Crystal; Symmetry; Case; Theory; Remark; Result
SrPt4Sb4P2; Cc; -; PET-OMat-S (machine-learned potential); -; "polycrystalline transverse sound velocity 2.042 km s⁻¹; Θ_D (elastic) 241.5 K"
Sc5Si3; P63/mcm; -; optB88-vdW; -; electronic density of states near the Fermi level (within about 0.4 eV) 0.708 states/eV per atom
CdZn4O5; Imm2; As_O defect (next to 2 Cd and 2 Zn), 1 in every 15 substituted; DFT (LDA); doubtful; "total spin magnetic moment of the cell 0.002 μB; highest spin moment of any atom 0.000 μB"
KSn2S4; Cm; -; DFT-r2SCAN; -; mean atomic volume 29.7 Å^3/atom
WAs2; C2/m; (0 1 0) slab, 9.9-Å-thick slab; DFT-r2SCAN; -; electronic density of states near the Fermi level (within about 0.2 eV) 0.401 states/eV per atom
Cu14AlSn; Amm2; neutral B interstitial, 48-atom cell, from the pure elements; WC; doubtful: it includes the strain energy of another functional's geometry; formation energy 1.55 eV
BaGe6; P21/m; B_i^× defect, barium-rich, 28 atoms/cell; DFT-PBEsol; -; formation energy 1.94 eV
HfMoAs; P-62m; -; PET-OMat-S (machine-learned potential); -; E_form -0.68 eV/atom